Computed values

With MACE-MPA-0 (machine-learned potential), we obtain for HfS4Ti (P-4m2) (remark: without LO-TO splitting) a highest Γ-point phonon frequency of 329 cm-1.